{"compound": "NbPd", "space_group": "P4/mmm", "method": "r2SCAN meta-GGA", "cell length a [Å]": 2.799, "lattice parameter c [Å]": 4.111, "density ρ [g/cc]": 10.28, "average nearest-neighbour interatomic distance [Å]": 2.799, "minimum nearest-neighbour distance [Å]": 2.799}
{"compound": "ilmenite-type cadmium metastannate", "system": "point defect Ag_Sn, with 12.5% silver", "method": "r2SCAN meta-GGA", "net spin magnetic moment per cell [μ_B]": 1, "maximum site-projected spin moment [μ_B]": 0.372}
{"compound": "titanium oxybromide", "space_group": "No. 59", "system": "point defect Se_Br, 1/8 substitution", "method": "r2SCAN meta-GGA", "remark": "doubtful: it includes the strain energy of another functional's geometry", "substitution energy E_sub [eV]": 0.60}
{"compound": "Zr2PdH2", "space_group": "No. 139", "method": "r²SCAN-L", "DOS near E_F (about ±0.2 eV) [states/eV per atom]": 0.682}